When a complex of a fluorine-on-oxygen substitution and a scandium-on-hafnium substitution in polar orthorhombic HfO2 (Pca2_1, #29) (charge -1, spin 1/2, on the O site with 3 Hf at a mean 2.10 Å, about C1 symmetry, nucleus: Hf with 7 O at 2.04 to 2.26 Å, 5.93 Å from the atom with the most spin) is calculated with r2SCAN on HSE06 geometries (remark: hardly checked against measurements for such a metal; this charge is never the stable one; the electron may be partly the host's own; the orbital term is left out, and may be large; the isotropic part lacks core polarization), the isotropic hyperfine coupling constant of ¹⁷⁷Hf is 14.2 MHz and the ¹⁷⁷Hf dipolar HFC A_dip (A∥ = A_iso + 2A_dip) is 0.36 MHz.